DFT results

1. FeB2 (iron diboride) (Pnma, orthorhombic), share: 5: HSE06 with 5% exact exchange Eg (HSE06, α = 5%) 0.57 eV